Calculated properties

At the r2SCAN level, a Zn atom occupying a B lattice site in cubic BAs (defect charge of -1) shows a mean Bader charge on 4 As atoms at 2.3 Å from the defect centre of -0.28 e and a mean Bader charge on 11 B atoms at 3.4 Å from the defect centre of 0.18 e.
At the LAK on r2SCAN geometries level, an O atom (bonded to 1 In and 3 Zn; 3.10 Å from the defect) at an O vacancy (charge +2; the missing O was bonded to 1 In, 1 Ga and 2 Zn; nearest metals Ga at 1.9 Å, In at 2.4 Å, Zn at 2.4 Å, Zn at 2.9 Å and Zn at 3.0 Å) in amorphous In-Ga-Zn oxide (In:Ga:Zn = 3:1:2) (remark: such values missed their lab check; a learned potential made the glass; includes a lasting rearrangement of the glass) shows a ¹⁷O QCC (C_Q) of -3.34 MHz.
At the transition-state theory on rev-vdW-DF2//r2SCAN+rVV10 level, the reaction Ge2H6(g) → GeH3* + GeH3* (dissociative adsorption) at the two atoms of one dimer (bare Ge and bare Ge) on otherwise H-covered Si0.75Ge0.25(001)-2×1, strained to the lattice of Si (−1.0%) (2.36 nm² cell) (remark: r2SCAN+rVV10 missed its lab check on barriers; one random arrangement of the alloy) shows a log k (base 10, s⁻¹) referenced to the adsorbed state, T = 800 °C of 8.7 and a log k (base 10, s⁻¹) referenced to the adsorbed state, T = 1000 °C of 9.3.
At the r2SCAN level, an O atom (bonded to 2 In and 1 Ga; 2.74 Å from the defect) at an O vacancy (charge 0; the missing O was bonded to 2 Ga and 1 Zn; nearest metals Zn at 1.5 Å, Ga at 1.6 Å, Ga at 2.3 Å, Ga at 2.5 Å and Ga at 3.4 Å) in amorphous In-Ga-Zn oxide (In:Ga:Zn = 2:1:1) (remark: such values missed their lab check; a learned potential made the glass) shows a ¹⁷O QCC (C_Q) of 3.49 MHz and an asymmetry ηQ of the quadrupole coupling tensor of 0.32.
According to optB88-vdW//rev-vdW-DF2, the reaction Si(CH3)2(N(C(CH3)(NCH(CH3)2))(CH(CH3)2))* → Si(CH3)(N(C(CH3)(NCH(CH3)2))(CH(CH3)2))* + CH3* on Cu(111) (remark: not checked against measurements) has a ΔE of reaction with adsorbates at infinite separation of 0.91 eV.
At the r2SCAN ΔSCF on HSE06 geometries level, a Si atom (bonded to 3 Si at 2.31 to 2.37 Å; 0.0 Å from the defect's centre; 0.7 Å into the Si from the interface) at a Si dangling bond (backed by three Si, a centre of the Pb family) (charge -1; 0.7 Å into the Si from the interface) in a stack of 1.5% biaxially compressed SiO2/Si(001) (remark: atoms' shifts narrowly missed their lab check; one small model of the interface; the frozen core made Si's shifts 12% too large in test molecules) shows a Si 2p binding energy shift with respect to the same atom without the defect of -1.50 eV.
According to CCSD(T)//ωB97X-D3(BJ), the CH2FCH + H⁻ channel of DEA to gaseous CH2FCH2 (parent molecule: 2-fluoroethyl radical) (remark: not checked against measurements; a ground state's spin is unsure) has a thermochemical threshold at 0 K of 3.91 eV.
At the r2SCAN+rVV10//rev-vdW-DF2 level, PF3* dissociation to PF2* + F* on Si-terminated IrSi(011) (cell axes ordered b < a < c) (remark: not checked against measurements) shows a ΔE of reaction with adsorbates at infinite separation of -1.25 eV.
According to rev-vdW-DF2//r2SCAN+rVV10, the reaction Hf(NEtMe)4 → HfC12H32N4(H)* (in which the surface's O-H bond parts, with what it took from the surface in brackets; Hf(NEtMe)4 = tetrakis(ethylmethylamido)hafnium) at a full inhibitor layer of butylphosphonic acid (bound by BuPO3H2 + OH* → PC4H10O3* + H2O; 3.3 per nm²) on a-HfO2 with a surface OH coverage of 6.7 per nm² (1.19 nm² of surface per supercell) (remark: not checked against measurements; one patch of a glass that a learned potential made) has an E(adsorbed products) − E(separated reactants) of 0.09 eV.
According to CCSD(T)//ωB97X-D3(BJ), the reaction of TaBr5 with HCl to form TaBr4Cl and HBr in the gas phase (remark: the same calculation in ωB97M-V missed its lab check on activation energies; its basis overbinds saddles with such heavy atoms, so the barrier is probably too low) has a 298 K activation enthalpy for the singlet channel measured from the separated-reactant asymptote of 13.8 kJ/mol.
At the ωB97M-V//ωB97X-D3(BJ) level, the gas-phase dissociation TiCp2Me2 → TiCp2Me + CH3 (remark: not checked against measurements) shows a bond cleavage energy at 0 K of 1.64 eV.
According to LAK + defect scattering theory, off-center F on Al's site in Ni2Al3 (P-3m1) (2d Wyckoff site of Al) (remark: not checked against measurements) has a Tr(Δρ0)/(3c) (c → 0) of 29.8 μΩ cm per at.%.
At the B2GP-PLYP-D3(BJ)//ωB97X-D3(BJ) level, the gas-phase dissociation Al(MeCp)Me → AlMe + MeCp (remark: not checked against measurements) shows a bond cleavage energy at 0 K of 1.95 eV.
According to r2SCAN with HSE06 band edges, Hf on Zn's site in zinc-blende ZnSe (F-43m) (remark: a further charge may be stable) has a highest thermodynamically stable charge state of 2 e and a lowest thermodynamically stable charge state of 0.00 e.
According to scalar-relativistic r2SCAN, an isolated Mn⁰–Re⁰ atom pair (lowest-energy electronic solution found) has an energy gap between the two lowest electronic configurations found at 1.5 Å of 0.07 eV, an energy gap between the two lowest electronic configurations found at 1.6 Å of 0.06 eV, an energy gap between the two lowest electronic configurations found at 1.8 Å of 0.28 eV, an energy gap between the two lowest electronic configurations found at 2 Å of 0.03 eV and an energy gap between the two lowest electronic configurations found at 2.2 Å of 0.18 eV.
According to HSE06, polar orthorhombic (Pca21) HfO2 with Sr on 6.25% of the cation sites and compensating vacancies on 3.12% of the O sites (stress-free, one quasi-random Hf30Sr2O62 cell) (remark: not checked against measurements) has a calculated E_gap (counting any defect levels) of 5.2 eV.
According to scalar-relativistic r2SCAN, an isolated C⁰–Cd⁰ atom pair (pair energy minus the sum of the isolated-atom energies, lowest state found) (remark: not checked against measurements) has an interaction energy ΔE_int at 0.15 Å of 9487.3 eV, an interaction energy ΔE_int at 0.2 Å of 5575.3 eV, an interaction energy ΔE_int at 0.25 Å of 3497.8 eV, an interaction energy ΔE_int at 0.3 Å of 2290.3 eV, an interaction energy ΔE_int at 0.35 Å of 1565.9 eV and an interaction energy ΔE_int at 0.4 Å of 1115.6 eV.
According to r2SCAN + T-matrix and Boltzmann transport, aluminum-site copper (Cu_Al) in AlSb (F-43m) (q = -2, defect density 1×10²⁰ cm⁻³, without phonon-carrier scattering) (remark: this method missed its lab check on dopants that give free carriers; the defect's scattering is probably a little low) has a κL reduction at 300 K of 43 % and an extra thermal resistivity at T = 300 K of 12 m K/kW.
At the HSE06 level, V_S-mediated O_S diffusion in zinc-blende ZnS (F-43m) (path: the lowest for long-range travel, charge 0) (remark: a rival form or path lies close; not checked against measurements) shows a ΔVm (> 0 if the migration barrier rises under compression) of 41.2 Å^3, a dE_m/dε for in-plane biaxial strain, (001) plane (ε > 0 in tension, min. over orientations) of -216 meV/%, a highest slope of migration energy vs. tensile biaxial strain in the (001) plane among hop orientations of -111 meV/%, a smallest signed change in migration barrier per unit tensile strain over all orientations, uniaxial stress along [110] of -141 meV/% and an upper limit over orientations of the slope of hopping barrier versus tensile strain, uniaxial loading along [110] of -41 meV/%.
According to rev-vdW-DF2, the reaction Ru(acac)2(CO)2* → Ru(CH3C(O)CHC(CH2)O)(acac)(CO)2* + H* on Ru(0001) precovered with 1.3 acac per nm² (1.59 nm² cell, acac: acetylacetonate) (remark: this method missed its lab check on clean surfaces' barriers; the barrier may be too high, as the path starts above the reactants' lowest state) has an activation energy (Ea) relative to the adsorbed reactant state of 0.59 eV and a TS energy shift, covered minus clean surface, gas-referenced of 0.52 eV.
At the transition-state theory on ωB97M-V//r2SCAN+rVV10 level, the reaction [C4H12NSi]* + Mo(CO)6 → [C4H12NSi]Mo(CO)5* + CO at a full inhibitor layer of bis(dimethylamino)dimethylsilane (bound by SiMe2(NMe2)2 + H* → SiC4H12N* + C2H7N; 2.1 per nm²), less one molecule per cell, on amorphous SiO2 with 4.1 OH per nm² (1.45 nm² cell, gas at 10 Pa) (remark: not checked against measurements; an unconfirmed saddle; one patch of a glass that a learned potential made; the reference layer relaxed to a lower form; the slab has a lower form; with estimated vibrations) shows a log10 of the first-order rate constant for reaction of the adsorbed species, in s⁻¹, at 250 °C of -3.6.
According to HSE06 on r2SCAN geometries, an In atom (bonded to 5 O; 3.66 Å from the defect) at an O vacancy holding one H (charge +1; as H on metal; the missing O was bonded to 3 Ga and 1 Zn; nearest metals Ga at 2.1 Å, Zn at 2.2 Å, Ga at 2.4 Å, Ga at 2.5 Å and Ga at 3.1 Å) in amorphous InGaZnO4 of low density (5.53 g/cm³) (remark: such values missed their lab check, which had only other elements; a learned potential made the glass; the structure isn't a minimum in HSE06) has a ¹¹⁵In NMR quadrupolar coupling parameter C_Q of 346 MHz.
At the PBEsol level, wurtzite Al0.75Sc0.25N with Ga on 50% of the cation sites (stress-free, one quasi-random Ga24Sc12Al12N48 cell, single domain) (remark: the same calculation in r2SCAN+rVV10 missed its lab check) shows a piezo coefficient d33 of 10.7 pm/V, a piezo coefficient d31 of -4.3 pm/V, a piezo coefficient d15 of -3.5 pm/V and an effective piezoelectric coefficient d33,f of a clamped film along c of 6.67 pm/V.
According to HSE06, hafnium-site titanium (Ti_Hf) in ordered Hf0.5Zr0.5O2 (Pc) (polar orthorhombic phase, Hf and Zr in alternate (001) planes, charge +1, spin 1/2, about C1 symmetry, nucleus: Hf with 7 O at 2.02 to 2.52 Å, 4.66 Å from the atom with the most spin) (remark: hardly checked against measurements for such a metal; a lower, rearranged state exists; the isotropic part lacks core polarization) has a Hf-177 isotropic HFCC of -2.53 MHz and a dipolar ¹⁷⁷Hf hyperfine coupling constant T (A∥ = a_iso + 2T) of 1.04 MHz.